Computed values

Task: estimate the r2SCAN-D4//ωB97X-D3(BJ) result for the gas-phase dissociative electron attachment e⁻ + SnH(NMe2)2 → SnH(NMe2) + NMe2⁻ (remark: not checked against measurements).
Answer: thermodynamic threshold (T = 0 K) 0.60 eV

Q: What does ωB97M-V//ωB97X-D3(BJ) give for the electron-impact fragmentation of RhF(OH) gas into the positive ion RhF⁺ and the negative ion OH⁻ (remark: not checked against measurements)?
A: The thermodynamic threshold (T = 0 K) is 10.76 eV.

Task: estimate the CCSD(T)//ωB97X-D3(BJ) result for the electron-impact fragmentation of SiH(OH)2 gas into the positive ion SiH(OH)⁺ and the negative ion OH⁻ (remark: not checked against measurements).
Answer: thermodynamic threshold (T = 0 K) 10.91 eV

Task: estimate the ωB97M-V//ωB97X-D3(BJ) result for the gas-phase dissociative electron attachment e⁻ + 2-C5F8 → CF3CCCF2 + CF3⁻ (parent molecule: octafluoro-2-pentyne) (remark: not checked against measurements).
Answer: thermodynamic threshold (T = 0 K) 1.78 eV

Task: estimate the PBE0-D3(BJ)//ωB97X-D3(BJ) result for the gas-phase dissociative electron attachment e⁻ + AsEt2 → AsEt⁻ + C2H5 (remark: not checked against measurements).
Answer: thermodynamic threshold (T = 0 K) 1.64 eV

Task: estimate the ωB97M-V//ωB97X-D3(BJ) result for the reaction Mo(O)H(g) + e⁻ → MoO⁺(g) + H⁻(g) + e⁻ (remark: not checked against measurements; a ground state's spin is unsure).
Answer: thermodynamic threshold (T = 0 K) 9.77 eV

Q: What does ωB97M-V//ωB97X-D3(BJ) give for the gas-phase reaction e + Ba(OH) → OH⁺ + Ba + 2e (remark: not checked against measurements)?
A: The thermodynamic threshold (T = 0 K) is 17.37 eV.

Q: What does CCSD(T)//ωB97X-D3(BJ) give for the gas-phase dissociative ionization e⁻ + CaMe2 → CaMe + CH3⁺ + 2 e⁻ (remark: not checked against measurements)?
A: The thermodynamic threshold (T = 0 K) is 12.00 eV.